Task: estimate the PET-OMat-S (machine-learned potential) result for cubic Co4MoTa (F-43m) (remark: without LO-TO splitting).
Answer: highest zone-center phonon frequency 371 cm-1

Task: estimate the PBEsol result for La2YTaO7 (Cmmm).
Answer: computed smallest direct gap 3.320 eV

Q: What does r2SCAN give for monoclinic GaIn2Sb3 (Cc)?
A: The formation energy is -0.22 eV/atom.

Q: What does PBE give for trigonal NiCoAs2 (P-3m1) (under uniaxial strain of -0.8% in the [11-20] direction)?
A: The density of states within about 0.2 eV of the Fermi level is 0.673 states/eV per atom, the mean Fermi velocity is 4.357 10⁵ m/s, the energy relative to the unstrained cell is 0.324 meV/atom and the uniaxial stress, positive in tension is -0.996 GPa.

Q: What does PBE give for rhombohedral NbFe3Li2O8 (R-3m) (remark: not the ground state; doubtful)?
A: The density of states within about 0.4 eV of the Fermi level is 0.445 states/eV per atom.

As measured, unstrained PtCu (L1_1 (rhombohedral, ordered), R-3m) has a = 2.7, c = 12.9 Å. As measured, unstrained PtCu (hongshiite, R-3m) has a density of 15.75 g/cm³.
Q: What does PBE give for L11 PtCu (R-3m) (-1% biaxial strain in the (0001) plane)?
A: The lattice constant a is 2.708 Å, the lattice constant c is 13.11 Å, the density is 15.47 g/cm³, the mean distance to the nearest neighbour is 2.686 Å, the shortest distance from Pt to its first shell of neighbours is 2.686 Å and the longest distance from Pt to its first shell of neighbours is 2.708 Å.

Q: What does PET-MAD-S 1.6 (machine-learned potential) give for Sr2Y2CP2 (P-6m2)?
A: The volume is 27.2 Å³/atom.

Task: estimate the PBE+D3(BJ) result for hexagonal AlBP2 (P-6m2) (under an applied pressure of 1.5 GPa).
Answer: density of states within about 0.4 eV of the Fermi level 0.295 states/eV per atom